DFT results

According to HSE06-D3(BJ)//r2SCAN+rVV10, the etch step (*O)2SiF2 + CF2(g) → (*O)SiF2-CF2-*O (CF2 inserting into the Si-O back bond; once the site has reacted with 1 HF) on α-cristobalite SiO2(101) with 4.9 F per nm² (1.63 nm² cell) has a calculated energy gap Eg of the thin slab with its surface states prior to the reaction of 8.18 eV, a vacuum-referenced highest occupied eigenvalue of the slab prior to the step of -10.2 eV, a LUMO level of the slab before the etch step (E_vac = 0) of -2.02 eV, a calculated thin-slab energy gap at the reaction saddle point, taking surface states into account of 7.58 eV and a calculated Eg of the thin slab with adsorbed products, surface states included of 7.96 eV. At the HSE06-D3(BJ)//r2SCAN+rVV10 level, the etch step (*Si)3Si• + CF4(g) → (*Si)3SiF + CF3(g) (the dangling bond taking F from CF4) on Si(111) surface with each topmost Si atom bonded to one H atom (in-plane cell area of 1.15 nm²) (remark: its k-points omit Γ, so the gap may be too wide) shows a calculated energy gap Eg of the thin slab with its surface states prior to the reaction of 1.49 eV, a vacuum-referenced highest occupied eigenvalue of the slab prior to the step of -5.30 eV, a LUMO level of the slab before the etch step (E_vac = 0) of -3.80 eV, a calculated thin-slab energy gap at the reaction saddle point, taking surface states into account of 1.05 eV, a calculated band gap Eg of the thin slab after reaction (surface states included, any gas-phase product removed) of 1.84 eV and an E_HOMO − E_vac of the slab (after the step, any gaseous product desorbed) of -5.50 eV.